{"formula": "NiBa2P2", "sg": "#139", "xc": "PBEsol+DMFT", "largest long-lived d-shell local moment in the paramagnetic state [Bohr magnetons]": 1.028, "largest instantaneous d-shell magnetic moment [Bohr magnetons]": 1.149}
{"formula": "InB2N3", "sg": "P63/m", "xc": "r2SCAN+rVV10", "mass density [g/cm3]": 4.506, "average nearest-neighbour interatomic distance [Å]": 1.560, "unit-cell edge length a [Å]": 4.880, "c lattice constant [Å]": 6.378, "mean In-site bond distance (CN = 3) [Å]": 2.029}